Formula  Space group  System  Method  Remark  Top optical phonon [cm-1]
Pt3Al  Pm-3m  -1.2% biaxial strain in the (001) plane  PET-OMAD-S (machine-learned potential)  without LO-TO splitting  225